Simulation summary

Task: estimate the DFT-r2SCAN result for SiCO4 [P2_1, monoclinic] (+0.8% equibiaxial strain in (010)).
Answer: longest C–X distance (X = first-shell neighbor) 1.391 angstrom and out-of-plane strain normal to (010) -0.151 %

Task: estimate the DFT-PBE result for TaNb3C2N2 [Pmm2, orthorhombic] (-2.25% equibiaxial strain in (100)).
Answer: longest C–X distance (X = first-shell neighbor) 2.214 angstrom and out-of-plane strain normal to (100) 1.573 %

Q: What does DFT-PBEsol give for W3MoC4 [Imm2, orthorhombic] (ε_[100] = -1.5%, uniaxial)?
A: The longest C–X distance (X = first-shell neighbor) is 2.196 angstrom and the mean lateral strain ε_lat is 0.345 %.

Q: What does DFT-PBEsol give for Si2CGe [Pm] (-0.75% biaxial strain in the (001) plane)?
A: The longest C–X distance (X = first-shell neighbor) is 1.989 angstrom and the out-of-plane strain normal to (001) is 0.401 %.

Q: What does DFT-PBEsol give for TaNb4C5 [C2/m] (-1.5% uniaxial strain along [010])?
A: The longest C–X distance (X = first-shell neighbor) is 2.245 angstrom and the mean lateral strain ε_lat is 0.392 %.

Task: estimate the DFT-r2SCAN result for SiC [Pmm2, orthorhombic] (-1.2% equibiaxial strain in (010)).
Answer: longest C–X distance (X = first-shell neighbor) 1.882 angstrom and out-of-plane strain normal to (010) 0.575 %

Task: estimate the PBE+D3(BJ) result for SiC3 [Pmm2] (at 2 GPa).
Answer: longest C–X distance (X = first-shell neighbor) 1.677 angstrom and volumetric change -4.607 %

Q: What does DFT-r2SCAN give for SnSi3C2Ge2 [Pm, monoclinic] (at a pressure of 10 GPa)?
A: The longest C–X distance (X = first-shell neighbor) is 1.929 angstrom and the volumetric change is -7.548 %.

Task: estimate the DFT-PBEsol result for Ti8CN3 [C222] (at 8 GPa).
Answer: longest C–X distance (X = first-shell neighbor) 2.055 angstrom and volumetric change -3.906 %

Q: What does DFT-PBEsol give for Si7C4Ge3 [Imm2, orthorhombic]?
A: The longest C–X distance (X = first-shell neighbor) is 1.952 angstrom.

Task: estimate the DFT-PBE result for Ge2CO6 [C222] (at 2.5 GPa).
Answer: longest C–X distance (X = first-shell neighbor) 1.386 angstrom and volumetric change -2.164 %

Task: estimate the rev-vdW-DF2 result for PbC2O4 [P-1, triclinic] (+1% equibiaxial strain in (001)).
Answer: longest C–X distance (X = first-shell neighbor) 1.277 angstrom and out-of-plane strain normal to (001) -1.210 %